First-principles data

Within PW6B95-D3(BJ)//ωB97X-D3(BJ), the gas-phase reaction Al(CH3CH(CH3)O)(CH3)2 + Si(OH)(OSiH3)3 → Al(OSi(OSiH3)3)(CH3CH(CH3)O)(CH3) + CH4 (second reactant: a molecular model of a lone silanol; surface modeled: silica) (remark: not checked against measurements) is found to have a singlet TS enthalpy relative to isolated reactants (T = 298 K) of -47.9 kJ/mol.

Within CCSD(T)//ωB97X-D3(BJ), the gas-phase dissociative ionization e⁻ + TiMe → Ti + CH3⁺ + 2 e⁻ (remark: not checked against measurements; a ground state's spin is unsure) is found to have a 0 K thermochemical threshold energy of 11.80 eV.

Bis(cyclopentadienyl)dihydridomolybdenum adsorbed on amorphous Si3N4 with 4.3 NH2 and 4.3 NH per 100 Å² of surface (1.16 nm² cell) was studied in r²SCAN+rVV10 (remark: one patch of a glass that a learned potential made; the slab has a lower form), where its change in the cell's dipole moment on adsorption (positive if its positive end points outward) equals 0.15 e Å, its zero-point energy correction to the adsorption energy equals 0.03 eV and its harmonic entropy change of adsorption, ΔS_ads(250 °C, 1 bar) equals -177 J/(mol K).

Within scalar-relativistic CCSD(T), a free pair of neutral chromium and antimony atoms (lowest electronic state found, relative to the separate atoms) (remark: not checked against measurements) is found to have a pair potential V(r) at r = 1 Å of 168.2 eV, a pair potential V(r) at r = 1.1 Å of 111.7 eV, a pair potential V(r) at r = 1.2 Å of 73.19 eV, a pair potential V(r) at r = 1.3 Å of 47.98 eV, a pair potential V(r) at r = 1.4 Å of 31.57 eV and a pair potential V(r) at r = 1.5 Å of 20.51 eV.

Within HSE06+rVV10 on r²SCAN+rVV10 geometries, one Re atom on free-standing monolayer 1H-WS2 with one S vacancy in the upper face (remark: not checked against measurements; from below, a trap on the path costs more to leave) is found to have a top-to-bottom penetration barrier (E_b) from the as-landed adsorbed state of 4.46 eV and a penetration barrier from below, relative to the landing site of 1.66 eV.

Within r²SCAN-D4//ωB97X-D3(BJ), the gas-phase dissociative ionization e⁻ + MoCl5(NHtBu) → MoCl4(NHtBu) + Cl⁺ + 2 e⁻ (remark: not checked against measurements; the neutral has a lower form) is found to have a 0 K thermochemical threshold energy of 14.56 eV.

The initial uptake of bis(ethylcyclopentadienyl)ruthenium after the inhibitor N,N-dimethylaniline (100 Pa; a layer with a one-molecule gap in each cell wherever it stays) on uncovered Ru(0001) compared with a SiOCH surrogate, methylated amorphous SiO2 carrying 2.8 Si-bound CH3 and 1.4 OH per nm² (precursor at 10 Pa) was studied in transition-state theory on rev-vdW-DF2//r²SCAN+rVV10 (no better than guessing on published processes) (remark: this method missed its lab check on sticking probabilities; first steps on ideal surfaces, not a film's selectivity; one patch of a glass that a learned potential made; the slab may have a lower form; this approach missed its lab check on selectivity; uptake on Ru(0001) is rough; uptake on SiOCH may be too high), where its log10 of the relative uptake rate on Ru(0001) versus SiOCH at 250 °C equals 17.8 and its log10 of the relative uptake rate on Ru(0001) versus SiOCH at 350 °C equals 15.0.

aqueous [Cu(C2H8N2)(H2O)]⁺ (distorted trigonal planar, singlet, ligand bound by 2 amine N; ligand, in any protonation state: ethylenediamine) was studied in B3LYP-D4/C-PCM with no outer waters, where its r(O–H) for the most positive H equals 0.971 Å, its vibrational ZPE equals 362.5 kJ/mol and its coordination number of the Cu center equals 3.